1. TaNi4Zn3 (P4/mmm): DFT-r2SCAN permittivity at 633 nm (ε1) -7.2, permittivity at 633 nm (ε2) 17
2. CuAl2O4 (Fd-3m): DFT-r2SCAN permittivity at 633 nm (ε1) 3.3, permittivity at 633 nm (ε2) 0.59
3. LaAg$_5$Ga$_2$ (Immm): DFT-r2SCAN permittivity at 633 nm (ε1) -13, permittivity at 633 nm (ε2) 13
4. LuCuAl (P$\bar{6}$2m): DFT-r2SCAN permittivity at 633 nm (ε1) -2.5, permittivity at 633 nm (ε2) 18
5. Sr$_2$Pd$_4$InSn$_3$ (P$\bar{4}$m2): DFT-r2SCAN permittivity at 633 nm (ε1) -13, permittivity at 633 nm (ε2) 10
6. Ba$_5$Ga$_5$As (P$\bar{6}$m2): DFT-r2SCAN permittivity at 633 nm (ε1) 0.60, permittivity at 633 nm (ε2) 19
7. MnNi$_3$Al$_4$ (P4/mmm): DFT-r2SCAN permittivity at 633 nm (ε1) -1.6, permittivity at 633 nm (ε2) 9.7
8. Hf$_2$MoCo (P4/mmm): DFT-r2SCAN permittivity at 633 nm (ε1) 2.2, permittivity at 633 nm (ε2) 19